DFT results

When a (114) slab of iridium monoboride [No. 109] is calculated with r²SCAN, the surface energy σ is 1.88 J m⁻².
We ran PBEsol on a (0001) slab of Co3Ni3C [No. 157] and found that its surface energy σ is 2.34 J m⁻².
When a (20-21) slab of CoIr [No. 194] is calculated with r²SCAN, the surface energy σ is 2.47 J m⁻².
We ran r2SCAN+rVV10 on a (212) slab of cobalt(II) bromide [No. 62] and found that its surface energy σ is 0.35 J m⁻².
We ran r²SCAN on the (10-12) surface of NaBaTaReO6 [P63mc] (remark: may be polar) and found that its surface energy σ is 1.30 J m⁻².
When a (01-11) slab of Ca4Y2Mn3Al9 [No. 164] is calculated with r²SCAN, the surface energy σ is 1.16 J m⁻².
We ran r2SCAN+rVV10 on the (110) surface of Y2Rh3AuHg2 [Cmmm] and found that its surface energy σ is 1.59 J m⁻².
We ran r²SCAN on a (10-14) slab of Nb3O [No. 167] and found that its surface energy σ is 2.09 J m⁻².
When a (010) slab of SrLaYHfO6 [No. 4] is calculated with r²SCAN, the surface energy σ is 1.30 J m⁻².
We ran r²SCAN on a (210) slab of TiMo [No. 221] and found that its surface energy σ is 2.28 J m⁻².
When a (100) slab of ZnPtS2 [No. 131] is calculated with r²SCAN, the surface energy σ is 0.84 J m⁻².
When a (10-1) slab of Fe5PdSb4 [No. 8] is calculated with r²SCAN, the surface energy σ is 0.42 J m⁻².